Computed values

ωB97X-D3(BJ) predicts that the gas-phase protolysis Pt(CH3)3Cp + CH3SH → Pt(CH3S)(CH3)2Cp + CH4 has an interatomic distance R(Pt-S) of the newly created bond in the first product of 2.30 angstrom, a Mayer's bond order for the new platinum-sulfur bond in the first-listed product of 0.92, a first product's Hirshfeld charge on platinum of 0.47 e, an interatomic distance R(H-C) of the newly created bond in the second product of 1.10 angstrom and a MBO of the newly formed H–C bond in product 2 of 1.00.
r²SCAN+rVV10 on rev-vdW-DF2 geometries predicts that an ordered monolayer of the phosphonic acid C6H6F9O3P (R-PO(OH)2 → RPO3H* + H*, R = 1H,1H,2H,2H-perfluorohexyl, H* on a surface anion) on bare rutile SnO2(110) (2.33 molecules per nm², 1 per cell) (remark: this kind of calculation missed its lab check; sensitive to the slab's thickness; such changes were mostly too negative; protons moved, so the layer isn't quite the equation's product) has a surface-dipole contribution to the work function change on coating (vacuum-level step, no band bending) of -0.05 eV.